HfNbCSi in Pmn21 by PET-MAD-S 1.6 (machine-learned potential) → ΔH_f -0.56 eV per atom
Sr-Au-Zn compound SrAu3Zn2 in P6/mmm, No. 191 by SevenNet-0 (machine-learned potential) → ΔH_f -0.51 eV per atom
sodium calcium phosphide (NaCaP) in P-62m, No. 189 by r2SCAN → ΔH_f -0.97 eV per atom
tin oxide (Sn3O4) in P2_1/c, No. 14 by rVV10 → ΔH_f -1.59 eV per atom
Cd3Te2Cl2 in I213 by PBEsol → ΔH_f -0.63 eV per atom
Y2MgGeO6 in R-3, No. 148 by r2SCAN+rVV10 → ΔH_f -3.17 eV per atom
BiHg3ClI2 in Pm, No. 6 by PBEsol+SOC → ΔH_f -0.33 eV per atom
sodium aluminum zirconium oxide (NaAlZrO4) in I-4, No. 82 by r2SCAN → ΔH_f -3.03 eV per atom